Formula & Space group & System & Method & Remark & Result \\
\hline
clean (110) facet of Mo & - & tetrakis(dimethylamido)zirconium adsorbed, 1.12 nm² periodic slab model & RPBE//r2SCAN+rVV10 & not checked against measurements; crowded by its periodic images & molecular adsorption energy (negative if bound) -0.20 eV \\
bare Ru(0001) & - & reaction CH3O3S* → CH3O2S* + O* at a full inhibitor layer of methanesulfonic acid (bound by MeSO3H → CH3SO3* + ½ H2; 5.7 per nm²), 1.57 nm² cell & transition-state theory on optB88-vdW//r2SCAN+rVV10 & r2SCAN+rVV10 missed its lab check on layers' densities and losses; faster ways of decomposing weren't searched; the product can fall back, so it assumes a further step that takes 1 s; the products may lie far above their lowest places; with estimated vibrations & base-10 logarithm of the per-site net rate in s⁻¹ at 150 °C, assuming no competing reactions -13.3; base-10 logarithm of the per-site net rate in s⁻¹ at 250 °C, assuming no competing reactions -10.8; base-10 logarithm of the per-site net rate in s⁻¹ at 350 °C, assuming no competing reactions -9.0; base-10 logarithm of the per-site net rate in s⁻¹ at 450 °C, assuming no competing reactions -7.8 \\
monoclinic hafnium dioxide & P2$_1$/c, monoclinic & oxygen interstitial, lowest formation energy configuration for each q & HSE06 hybrid DFT & not checked against measurements & thermodynamic transition level ε(0/-2) relative to the valence band maximum at a hydrostatic volumetric strain of -1.5% 2.510 eV; thermodynamic transition level ε(0/-2) relative to the valence band maximum at a hydrostatic volumetric strain of +1.5% 2.522 eV; (0/-2) charge transition level above the VBM at -2% biaxial strain in the (001) plane 2.508 eV; (0/-2) charge transition level above the VBM at +2% biaxial strain in the (001) plane 2.564 eV; ε(0/-2) − E$_{VBM}$ under [100] uniaxial stress at -1% strain 2.511 eV; ε(0/-2) − E$_{VBM}$ under [100] uniaxial stress at +1% strain 2.509 eV \\
an extra Ga atom in fluorosilicate glass (SiOF) with 7% F & - & charge +2, Fermi level at mid-gap, mean over cells' lowest sites & r2SCAN meta-GGA & not checked against measurements; the glass is a bond-switching model & solution energy relative to bulk Ga 4.42 eV; E$_{sol}$ vs. isolated Ga atom 1.58 eV \\
ZnInGaO4 & R3m & Fe on Zn's site, ordered model, charge +2, 4 unpaired electrons & r2SCAN + T-matrix & not checked against measurements; the defect's scattering is probably a little low; a weak resonance can come from the cell's size; leaves out scattering by the defect's spin or reorientation; the real, disordered material conducts heat much less well & resonance frequency for phonon scattering 2.2 THz \\
SiIOC(CH3)(CHC(CH3)(O)) adsorbed on Si-terminated PtSi(011) (axes b < a < c) & - & - & rev-vdW-DF2 & - & d(O_ads–Si_surf), shortest 1.67 Å; d(C_ads–Si_surf), shortest 1.97 Å; shortest adsorbate-surface Si-Si bond length 2.32 Å; d(Si_ads–Pt_surf), shortest 2.42 Å; length of the longest C-C bond within the adsorbed species 1.52 Å; longest carbon-oxygen bond length in the adsorbate 1.46 Å \\
reaction Rh(acac)3* → Rh(CH3C(O)CHC(CH2)O)(acac)2* + H* on Rh(111) precovered with 1.3 acac per nm² & - & 1.57 nm² cell, acac: acetylacetonate & harmonic transition-state theory on r2SCAN+rVV10//rev-vdW-DF2 & the same calculation in rev-vdW-DF2 missed its lab check on clean surfaces' barriers; the slab's lower magnetic state isn't used; may be too fast, as any rise to the separated fragments isn't counted & base-10 logarithm of the forward reaction rate constant in s⁻¹ at 200 °C 10.8; base-10 logarithm of the forward reaction rate constant in s⁻¹ at 300 °C 11.2; base-10 logarithm of the forward reaction rate constant in s⁻¹ at 400 °C 11.5 \\
Mo_Al substitution at the Σ5 (210)[001] STGB in Cu3Au-type Al$_3$Sc & - & solute coverage 0.89 atoms/nm² & LAK + Landauer transport & the same calculation in r2SCAN missed its lab check on pure metals' clean boundaries; may not be converged & impurity-induced excess boundary resistance (resistance × area) 0.56 fΩ m²; specific resistance 2.12 fΩ m²; mean electron reflectivity 54.9 %; Landauer conductance per unit cross-sectional area 0.2590 ×10¹⁵ S/m² \\
Si-H/NH-terminated β-Si$_3$N$_4$(0001) (6.0 and 6.0 nm⁻², respectively) & - & reaction Si-H* + HfCl4 → Si-Cl* + HfHCl3, 1.50 nm² periodic slab model & r2SCAN+rVV10 & - & d$_{TS}$(Si–Cl) of the bond formed in the reaction 2.53 Å; d$_{TS}$(Hf–H) of the bond formed in the reaction 1.96 Å; Si–H separation at the saddle point for the bond that breaks 1.62 Å; Hf–Cl separation at the saddle point for the bond that breaks 2.61 Å; lower limit of the transition-state imaginary frequency 105 cm-1; ZPE correction to E$_{TS}$ (reference: separated reactants) 0.03 eV \\
decomposition of surface-bound Al(C$_2$H$_5$)$_2$(CH$_3$O) to surface-bound Al(C$_2$H$_5$)$_2$ and CH$_3$O on aluminum-terminated Al$_3$Ta(110) & - & - & optB88-vdW//rev-vdW-DF2 & this method puts whole depositions too far uphill & surface reaction energy ΔE, each adsorbate in its own cell 0.57 eV \\
clean α-Al$_2$O$_3$(0001) surface with an adsorbed Mg_4 cluster & - & best structure from the search, no reaction with the substrate & HSE06+D3(BJ)//r2SCAN+rVV10 & the same calculation in r2SCAN+rVV10 missed its lab check; the flat form isn't level & −E$_{form}$ per atom of the adsorbed cluster, relative to isolated adatoms (positive = stable) 0.26 eV; binding energy per atom relative to free atoms (positive = bound) 1.74 eV; E$_{frag}$ (2 + 2 atoms, fragments adsorbed) 1.26 eV \\
amorphous indium gallium zinc oxide with an atomic ratio of In:Ga:Zn = 5:1:3 & - & O atom (bonded to 2 In and 1 Zn; to 3 In and 1 Zn without the defect; 3.50 Å from the defect) at interstitial H (charge -1; as H on metal; nearest metals Zn at 1.7 Å, In at 1.7 Å, Zn at 2.5 Å, In at 3.1 Å and In at 3.3 Å) & r2SCAN meta-GGA & such values missed their lab check; a learned potential made the glass; usually not the lowest form at this charge & oxygen-17 quadrupolar coupling C_Q 4.37 MHz; asymmetry parameter of the nuclear quadrupole interaction 0.48 \\